With LAK on r2SCAN geometries, we obtain for a Ga atom (bonded to 4 O; 3.91 Å from the defect) at an O vacancy holding one H (charge +1; as H on metal; the missing O was bonded to 2 In, 1 Ga and 1 Zn; nearest metals Ga at 1.8 Å, In at 2.2 Å, In at 2.6 Å, Zn at 3.6 Å and Zn at 3.7 Å) in low-density amorphous InGaZnO<sub>4</sub> (5.53 g/cm³) (remark: such values missed their lab check; a learned potential made the glass; includes a lasting rearrangement of the glass) a C_Q(⁷¹Ga) of 23.4 MHz.
Calculations on a Ga atom (bonded to 4 O; 3.84 Å from the defect) at an O vacancy holding one H (charge -1; as H on metal; the missing O was bonded to 3 Ga; nearest metals Ga at 1.8 Å, Ga at 1.9 Å, Ga at 2.4 Å, Ga at 3.3 Å and Ga at 3.6 Å) in amorphous Ga2O3 with LAK on r2SCAN geometries (remark: such values missed their lab check; a learned potential made the glass; metals trap two of the electrons, and in HSE06 such forms are almost never as stable as charge +1) yield a C_Q(⁷¹Ga) of 8.7 MHz.
With r2SCAN, we obtain for a Ga atom (bonded to 4 O; 2.80 Å from the defect) at interstitial H (charge +1; as a hydroxyl; nearest metals In at 2.7 Å, Ga at 2.7 Å, In at 2.7 Å, Ga at 2.8 Å and In at 2.9 Å) in a-InGaO (In:Ga = 1:1) (remark: such values missed their lab check; a learned potential made the glass; includes a lasting rearrangement of the glass) a C_Q(⁷¹Ga) of 6.7 MHz and an EFG tensor asymmetry of 0.35.
Calculations on a Ga atom (bonded to 4 O; to 5 O without the defect; 3.42 Å from the defect) at an O vacancy holding one H (charge +1; as H on metal; the missing O was bonded to 1 In and 3 Ga; nearest metals Ga at 2.0 Å, In at 2.3 Å, Ga at 2.4 Å, Ga at 2.9 Å and In at 3.6 Å) in a-InGaO (In:Ga = 1:5) with HSE06 on r2SCAN geometries (remark: such values missed their lab check; a learned potential made the glass) yield a C_Q(⁷¹Ga) of -28.0 MHz.
Calculations on a Ga atom (bonded to 4 O at 1.83 to 1.87 Å) (the 3rd highest in coupling of 4 such) in amorphous In-Ga-Zn-O (In:Ga:Zn = 1:4:1) (sample 1, generated by quenching, no defect introduced) with r2SCAN with semicore states (remark: such values missed their lab check; a learned potential made the glass) yield a C_Q(⁷¹Ga) of -12.0 MHz.
Calculations on a Ga atom (bonded to 4 O; 2.50 Å from the defect) at interstitial H (charge -1; as a hydroxyl; nearest metals Ga at 2.4 Å, Ga at 2.5 Å, Ga at 2.5 Å, Ga at 2.7 Å and In at 3.3 Å) in amorphous In-Ga-Zn-O (In:Ga:Zn = 1:3:2) with LAK on r2SCAN geometries (remark: such values missed their lab check; a learned potential made the glass; it may ionize in a larger cell; metals trap two of the electrons, and in HSE06 such forms are almost never as stable as charge +1) yield a C_Q(⁷¹Ga) of 15.2 MHz.
Calculations on a Ga atom (bonded to 4 O; 2.90 Å from the defect) at interstitial H (charge -1; as H on metal; nearest metals Ga at 1.7 Å, Ga at 2.0 Å, Ga at 2.2 Å, Ga at 2.7 Å and Ga at 2.9 Å) in a-GaZnO (Ga:Zn = 5:1) with HSE06 on r2SCAN geometries (remark: such values missed their lab check; a learned potential made the glass; usually not the lowest form at this charge) yield a C_Q(⁷¹Ga) of -19.0 MHz.